triclinic Ir4Mo11La in P1, middle pair | HSE06 (remark: doubtful: the cells may differ in a second way, such as a distortion that only some of them made, so their differences needn't come from the stated change) | electronic density of states near the Fermi level (within about 0.4 eV) 0.752 states/eV per atom
SrCaAuN in P21/m, Pb substituting for Ca, 1 in 8 | r2SCAN (remark: doubtful: the moment doesn't fit the electron count, so bands are partly filled on this k-mesh) | M_tot per cell 0.916 Bohr magnetons | largest single-site spin moment (m_max) 0.329 Bohr magnetons
BaAuGa2 in Cmcm, (001) surface, 7.2 Å film | r2SCAN+SOC (remark: doubtful: it includes the strain energy of another functional's geometry) | specific surface energy 0.70 J/m^2
hexagonal SnAl3Ga2Ba5 in P-6m2, neutral Ga antisite on the Sn site, 44-atom cell | LDA (remark: doubtful) | electronic density of states near the Fermi level (within about 0.4 eV) 0.498 states/eV per atom
rhombohedral TaBiBa2O6 in R-3, substitutional Pd impurity at the Bi site, 1 in 4 | TASK (remark: doubtful: the moment doesn't fit the electron count, so bands are partly filled on this k-mesh) | M_tot per cell 1.745 Bohr magnetons | largest single-site spin moment (m_max) 1.212 Bohr magnetons
tetragonal RhNb4Ti4 in I4/mmm, (110) surface plane, 13.6 Å film | SG4 | work function φ 4.67 eV
FeSi2, (110)-oriented film, about 8 Å thick, with Co for the outermost Fe | LDA | work function φ 4.92 eV
ThCl4 in I41/a, (101) surface, 11.5 Å film | HISS+SOC | calculated direct gap Eg,dir 6.233 eV